DFT-r2SCAN run on Pt segregant at the N-terminated Cu(111)/TiN(111) coincidence interface, solute on an Cu site, 0.8 Å from the interface, 0.66 nm²/solute, 4:3 matched surface cells, rotated 30°, TiN strained by -2.4%/-2.4% (remark: not checked against measurements; an idealized interface, with no sites tried inside the TiN) finished: energy of the segregated solute minus that of the solute on a substitutional site in bulk Cu = 0.97 eV